DFT results

formula  symmetry  system  theory  remark  result
the gas-phase ion-pair formation e⁻ + TeHBr → TeH⁺ + Br⁻ + e⁻  -  -  PBE0-D3(BJ)//ωB97X-D3(BJ)  not checked against measurements  thermochemical threshold energy at 0 K 7.89 eV
B2 ScRu  Pm-3m  -  hybrid DFT (HSE06)  not checked against measurements  product ρλ of resistivity and mean free path (constant mean free path) 7.26 ×10⁻¹⁶ Ω m²
polar orthorhombic ZrO$_{2}$ containing Ge on 6.25% of cation sites and uncompensated V_O on 1.56% of O sites  -  stress-free, one quasi-random Zr30Ge2O63 cell, single domain, axis 1 the long one and 3 along the polarization as counted from fluorite  hybrid DFT (HSE06)  not checked against measurements  piezoelectric constant d33 -2.0 pm/V; piezoelectric constant d31 -5.0 pm/V; piezoelectric constant d32 -2.4 pm/V; piezoelectric constant d15 -7.7 pm/V; piezoelectric constant d24 9.2 pm/V; piezoelectric constant d33,f of a clamped film (along c) -3.97 pm/V
Pd3Si  Pnma  -  optB88-vdW//rev-vdW-DF2  counts from a falsely ferromagnetic state of an element  harmonic enthalpy of formation at 298 K -0.546 eV/atom
Sn-substituted Si$_{3}$Ge (P-4m2, 3.12% of Ge atoms replaced, dopant density 3.8×10²⁰ cm⁻³)  -  ordered alloy, periodic array of neutral dopants, at the undoped r2SCAN lattice, no spin-orbit coupling  DFT (r2SCAN)  not checked against measurements  number of free carriers per dopant in the host's bands 0.00
amorphous Si2N2O with 1.7 NH2, 3.4 OH and 3.4 NH per nm²  -  reaction N-H* + Ge2H6 → N-GeH3* + GeH4, 1.18 nm² cell, gas at 10 Pa  transition-state theory on HSE06-D3(BJ)//r2SCAN+rVV10  not checked against measurements; its edge-sharing tetrahedra may be unusually reactive; one patch of a glass that a learned potential made; the slab has a lower form; with estimated vibrations  log10 of the rate constant of desorption of the gaseous product in s⁻¹ (250 °C) 12.5
a-Ta$_{2}$O$_{5}$ (4.7 OH/nm²)  -  reaction [C4H9S]* + HfCl4 → Cl* + [C4H9S]HfCl3 at a full inhibitor layer of butanethiol (bound by BuSH + OH* → C4H9S* + H2O; 3.1 per nm²), 1.27 nm² cell  optB88-vdW//r2SCAN+rVV10  not checked against measurements; in the adsorbed product the ligand only bridges to the surface; one patch of a glass that a learned potential made; the slab has a lower form  reaction energy (from the separated reactants to the adsorbed products) -0.97 eV
amorphous oxide with a metal composition of In:Ga:Zn = 3:1:2  -  In atom (bonded to 5 O; 3.84 Å from the defect) at interstitial H (charge -1; as H on metal; nearest metals Zn at 1.7 Å, In at 2.0 Å, Ga at 2.9 Å, Zn at 2.9 Å and Zn at 3.2 Å)  HSE06 on r2SCAN geometries  such values missed their lab check, which had only other elements; a learned potential made the glass; usually not the lowest form at this charge  quadrupole coupling C_Q of ¹¹⁵In -222 MHz
gas-phase dissociative electron attachment e⁻ + SiH3(OMe) → SiH3 + OCH3⁻  -  -  ωB97M-V//ωB97X-D3(BJ)  not checked against measurements  thermochemical threshold energy at 0 K 3.22 eV
unsupported (111) nanosheet of 5 cation layers taken from the cubic P$\bar{4}$3m polymorph of HfO$_{2}$  -  at +1.5% biaxial strain, bare, held to its symmetry  r2SCAN+rVV10  not checked against measurements; keeps its phase only while its symmetry is held  spacing between cation layers 1 and 2 (counted from the polarization's positive face) 2.830 Å; spacing between cation layers 2 and 3 (counted from the polarization's positive face) 2.878 Å; spacing between cation layers 3 and 4 (counted from the polarization's positive face) 2.875 Å; spacing between cation layers 4 and 5 (counted from the polarization's positive face) 2.826 Å
gaseous Mn(allyl)2⁻  -  quintet, anion of: bis(allyl)manganese  PBE0-D3(BJ)//ωB97X-D3(BJ)  the triplet is spin-contaminated, so the true gap may differ much; a ground state's spin is unsure  electronic energy of the triplet relative to the quintet 0.14 eV
clean (2×1)-reconstructed Si$_{0.75}$Ge$_{0.25}$(001) under −1.0% epitaxial strain, matched to Si  -  reaction Al (adatom) + Si (top layer) → Al (top layer) + Si (adatom) (an adatom's exchange into the top layer), 2.36 nm² cell  transition-state theory on HSE06-D3(BJ)//r2SCAN+rVV10  not checked against measurements; one random arrangement of the alloy  log10 of the rate constant of crossing the barrier in s⁻¹ (400 °C) 3.5; log10 of the rate constant of crossing the barrier in s⁻¹ (600 °C) 5.6; log10 of the rate constant of crossing the barrier in s⁻¹ (800 °C) 7.0; log10 of the rate constant of crossing the barrier in s⁻¹ (1000 °C) 7.9
m-ZrO$_{2}$ (space group P21/c) with substitutional Al at 6.25% and Ge at 3.12% of cation sites plus charge-compensating vacancies at 1.56% of O sites  -  stress-free, one quasi-random Zr29Al2GeO63 cell  DFT (PBEsol)  not checked against measurements; the polar phase is strongly distorted  energy relative to the polar Pca21 phase -36.5 meV per formula unit
threefold-coordinated Si with two C and one N neighbours and an unpaired dangling bond, near the nitrided SiO2/4H-SiC(11-20) interface  -  0.6 Å into the 4H-SiC from interface 2, total charge 0, reaction: Si-H → bare Si + H on a nearby anion  DFT (r2SCAN)  one path at one site in one model; only H's modes are counted; the same calculation in HSE06 missed its lab check  zero-point correction to the forward barrier (with hydrogen) -0.069 eV; zero-point correction to the forward barrier (with deuterium) -0.049 eV; zero-point correction to the reverse barrier (with hydrogen) -0.161 eV; zero-point correction to the reverse barrier (with deuterium) -0.114 eV; zero-point correction to the reaction energy (with hydrogen) 0.092 eV; zero-point correction to the reaction energy (with deuterium) 0.065 eV
GaN  P63mc  inversion domain boundary of the type IDB* on (10-10), under 3% compressive strain along the plane's normal, counting the work against that constant stress  HSE06 on r2SCAN geometries  not checked against measurements  fault energy 354 mJ/m²
decomposition of adsorbed SiI$_{3}$N(C(CH$_{3}$)(NCH$_{3}$))(CH$_{3}$) to adsorbed SiI$_{2}$N(C(CH$_{3}$)(NCH$_{3}$))(CH$_{3}$) and adsorbed I over the Co/Si-terminated (100) surface of CoSi  -  -  RPBE//rev-vdW-DF2  not checked against measurements; a lower, chelated state may have been missed  reaction energy (each species adsorbed separately) -1.82 eV